Computed values

| Compound | Symmetry | System | Method | Remark | Result |
|---|---|---|---|---|---|
| Al3Cu2PtAg2 | Cmm2 | lattice fixed to that of Ir2PtCu2Al3 | HSE06 hybrid DFT | - | density of states within about 0.2 eV of the Fermi level 0.242 states/eV per atom |
| Al2NiCo | P4/mmm | - | r2SCAN+rVV10 | - | formation energy -0.59 eV/atom |
| NaRbTe | P4/nmm | - | PBEsol+D3(BJ)+SOC | doubtful | hole mass (harmonic mean over directions) 0.878 m_e |
| PtRuTi | P63/mmc | - | PET-OMAD-S (machine-learned potential) | - | shear modulus (Hill average) 64.79 GPa; Young's modulus (Hill average) 177.7 GPa; elastic constant C11 329.2 GPa; elastic constant C12 244.3 GPa; elastic constant C13 131.2 GPa; elastic constant C33 401.3 GPa |
| NiIrMnV | Pmmm | [100] axis strained uniaxially by +2% | r2SCAN meta-GGA | doubtful | volume 12.8 Å³/atom |
| GaAl2N2As | P3m1 | - | HSE06 hybrid DFT | - | calculated band gap 0.00 eV |
| AlMoB4 | P6/mmm | [1-100] axis strained uniaxially by -1.6% | GGA-PBEsol | without LO-TO splitting | highest zone-center phonon frequency 934 cm-1 |
| Na3TeF | Pm-3m | - | GGA-PBEsol | - | calculated band gap 2.18 eV |
| Ir2NiCo9 | P-62m | - | HSE06 hybrid DFT | doubtful: the run may have ended in a false, metastable or unconverged electronic or spin state | net magnetic moment 1.65 μB/atom |
| WAs2 (tungsten diarsenide) | C2/m | +1% isotropic strain within the (001) plane | CHGNet 0.3.0 (machine-learned potential) | without LO-TO splitting | highest zone-center phonon frequency 200 cm-1 |
| In3ZnBa2 | Cm | - | r2SCAN meta-GGA | - | phonon-limited resistivity at 300 K 62.5 μΩ cm |
| B3As2Sb | I-4m2 | at 5 GPa | PBE0 | - | calculated band gap 2.18 eV |
| TlCu2Bi | Pmmn | - | GGA-PBEsol | - | bulk modulus 77 GPa |
| VTe2 (vanadium ditelluride) | P63mc | - | HSE12s | - | calculated band gap 0.00 eV |
| CuNiN | P4/nmm | at 12 GPa | HISS | doubtful: it relaxed to a cell whose proportions differ from the given one's by over 8%; without LO-TO splitting | highest zone-center phonon frequency 598 cm-1 |
| Ca2AlGeP | P21/m | - | GGA-PBEsol | - | formation energy -0.78 eV/atom |